crystal; symmetry; case; theory; remark; highest zone-center phonon frequency [cm⁻¹]
aluminum phosphide (AlP); P42/mnm; -; DFT-HSE06; without LO-TO splitting; 470
InAlPSb; R3m; -1.2% uniaxial strain along [1-100]; DFT-r2SCAN; without LO-TO splitting; 427
PdNi2Ga; P4/mmm; +1.6% biaxial strain in the (110) plane; DFT-PBEsol; without LO-TO splitting; 253
TiMoP2; P-3m1; -; MACE-MPA-0 (machine-learned potential); without LO-TO splitting; 418
Cu2HfAs2; P-3m1; -; HSE12s; without LO-TO splitting; 220
MgCd2Zn2S5; Imm2; -1% (001) biaxial strain; DFT-PBEsol; without LO-TO splitting; 391
nickel perrhenate (NiRe2O8); P-3m1; +2% (0001) biaxial strain; rVV10; without LO-TO splitting; 969
Zn3MoN4; Pmn21; -3% biaxial strain in the (001) plane, other dimensions held; DFT-PBEsol; without LO-TO splitting; 870
Rh2CuV; Fm-3m; -; DFT-r2SCAN; without LO-TO splitting; 233
B2Al2N3As; Cmm2; -; MACE-MPA-0 (machine-learned potential); without LO-TO splitting; 764
Si6CSn2Ge3; C2; -1.6% (001) biaxial strain; DFT-PBEsol; without LO-TO splitting; 696
Sn4PbSi3; R3m; with the lattice vectors of Sn4GeSi3; DFT-PBEsol; without LO-TO splitting; 458
MgHgSn2As3P; P1; +1.5% biaxial strain in the (001) plane; DFT-r2SCAN; without LO-TO splitting; 334
CsY2TlTe4; P-6m2; -; DFT-HSE06; without LO-TO splitting; 193
Ga3B2NAs4; R3m; -; PET-MAD-S 1.6 (machine-learned potential); without LO-TO splitting; 643
Ti4Bi2Sb5As; Amm2; -; PET-OMat-S (machine-learned potential); without LO-TO splitting; 258